DFT results

- Ge3 Si5 [Amm2], V_Si^{0} (site 3 of 4), Ge-rich limit, 32-atom supercell under +1% (100) biaxial strain ({110} of the parent cubic lattice): LDA (remark: doubtful: it includes the strain energy of another functional's geometry) E_form 3.35 eV
- YScInN3 (yttrium scandium indium nitride) [I4mm], V_Sc^{0}, 30-atom supercell, referenced to the pure elements: r2SCAN E_form 9.38 eV
- Ge1 O2 [I41/amd], V_O^{0}, germanium-rich, 30 atoms/cell: PET-OMat-S (machine-learned potential) E_form 1.82 eV
- Ir5CoAl6 intermetallic [Cmmm], V_Ir^{0} (site 2 of 3), 36-atom supercell, referenced to the pure elements: PBE E_form 1.53 eV
- Bi1 Sb3 Se1 Te5 [Cm], Te_Sb^{0} (site 1 of 3), 30-atom supercell, referenced to the pure elements: PET-MAD-S 1.6+D3(BJ) (machine-learned potential) E_form 0.98 eV
- As2 Mg1 Si1 [R-3m], Li_i^{0}, 52-atom supercell, referenced to the pure elements: PBEsol E_form -0.10 eV
- Sr2CaO3 (strontium calcium oxide) [P-3m1], Ca_Sr^{0}, in-plane biaxial strain of -2.4%, (0001) orientation (pseudocubic {111}), 24-atom simulation cell, elemental phases as reference: PBE+D3(BJ) (remark: doubtful: it includes the strain energy of another functional's geometry) E_form -0.38 eV
- Pb3HgSeTe3 [Amm2], neutral Pb-on-Se antisite, 32-atom cell, from the pure elements: PBE (remark: doubtful: it includes the strain energy of another functional's geometry) E_form 1.98 eV
- In3Ga2As5 (indium gallium arsenide) [Cm], In_As^{0} (site 5 of 5), 30-atom supercell, referenced to the pure elements: LDA (remark: doubtful: it includes the strain energy of another functional's geometry) E_form 1.64 eV
- 2H-WSe2 [P63/mmc], neutral Li interstitial, 24-atom cell, Se-rich: LAK (remark: doubtful: it includes the strain energy of another functional's geometry) E_form 0.31 eV
- WSeTe [P63mc], neutral W-on-Te antisite, 24-atom cell, from the pure elements: PBE (remark: doubtful: it includes the strain energy of another functional's geometry) E_form 4.68 eV
- Al4TeSeS2, neutral S vacancy (site 2 of 2) in a sheet, 32-atom cell, from the pure elements: LAK (remark: doubtful: it includes the strain energy of another functional's geometry) E_form 3.43 eV